Simulation summary

B2V3 (P4/mbm, No. 127), Zn_V center (12-fold site), 1 in 18 by r2SCAN+SOC -> density of states within about 0.4 eV of the Fermi level 0.389 states/eV per atom
C2NbTa (P-3m1, No. 164) by rev-vdW-DF2 -> density of states within about 0.4 eV of the Fermi level 0.427 states/eV per atom